{"formula": "ordered NaTa0.5Nb0.5O3", "sg": "R3", "xc": "HSE06@PBE", "calculated energy band gap [eV]": 4.6}
{"formula": "InMnBr3", "sg": "R3m", "xc": "LAK", "remark": "not the ground state", "calculated energy band gap [eV]": 2.2}
{"formula": "Zr3RuN4", "sg": "P-6m2", "xc": "DFT (PBE)", "enthalpy of formation [eV per atom]": -0.9}
{"formula": "ZnBi2Te4", "case": "2D slab", "xc": "GLLB-SC", "m_h* (harmonic average over directions) [m₀]": 0.456}
{"formula": "InAl5N5As", "sg": "P3m1", "xc": "MACE-MPA-0 (machine-learned potential)", "G_Hill [GPa]": 51.26, "E_VRH [GPa]": 137.2, "elastic stiffness coefficient c11 [GPa]": 215.9, "elastic stiffness coefficient c12 [GPa]": 85.75, "elastic stiffness coefficient c13 [GPa]": 107.6, "elastic stiffness coefficient c33 [GPa]": 250.7}
{"formula": "W2Si3C5", "sg": "I-4m2", "xc": "PET-OMAD-S (machine-learned potential)", "remark": "without LO-TO splitting", "highest optical phonon frequency at Γ [1/cm]": 842}
{"formula": "YPb3", "sg": "Pm-3m", "xc": "PET-OMat-S (machine-learned potential)", "remark": "without LO-TO splitting", "highest optical phonon frequency at Γ [1/cm]": 111}
{"formula": "ordered PtGe0.5Si0.5", "sg": "Pmc21", "xc": "MACE-MPA-0 (machine-learned potential)", "wavenumber of the lowest-lying optical phonon at the Brillouin zone centre (negative if imaginary) [1/cm]": 16.63}
{"formula": "Sn2Si5Ge7", "sg": "Imm2", "case": "Imm2 order with 48% unlike pairs", "xc": "DFT-LDA", "calculated minimum direct band gap [eV]": 0.255}
{"formula": "wolframite-type ScTaO4", "sg": "P2/c", "xc": "DFT (PBE)", "enthalpy of formation [eV per atom]": -3.2}
{"formula": "Pt5PdGe2Si", "sg": "Amm2", "case": "+0.8% biaxial strain in the (001) plane", "xc": "MACE-MPA-0 (machine-learned potential)", "strain energy E_s [meV/atom]": 0.788, "⟨σ_∥⟩ (tension positive) [GPa]": 1.018}
{"formula": "theta-TaN", "sg": "P-6m2", "case": "+1.5% biaxial strain in the (0001) plane, other dimensions held", "xc": "DFT (PBE)", "density of states within about 0.2 eV of the Fermi energy [states/eV per atom]": 0.036}
{"formula": "WHf2SiO8", "sg": "Pm", "case": "at 3 GPa", "xc": "vdW-DF-C09", "cell volume per atom [Å^3/atom]": 11}
{"formula": "L21 Co2CrSi", "xc": "RPBE", "density of states within about 0.2 eV of the Fermi energy [states/eV per atom]": 0.555, "⟨v_F⟩ [10⁵ m/s]": 1.990, "spin polarization near the Fermi level [%]": 99.96, "maximum site-projected spin moment [μ_B]": 1.978}
{"formula": "AlBN2", "sg": "P3m1", "xc": "MACE-MPA-0+D3(BJ) (machine-learned potential)", "G_Hill [GPa]": 132.9, "E_VRH [GPa]": 334.6, "elastic stiffness coefficient c11 [GPa]": 413.7, "elastic stiffness coefficient c12 [GPa]": 148.7, "elastic stiffness coefficient c13 [GPa]": 89.36, "elastic stiffness coefficient c33 [GPa]": 616.2}
{"formula": "ordered K0.5Li0.5NbO3", "sg": "R32", "xc": "HSE06@PBE", "calculated energy band gap [eV]": 3.7}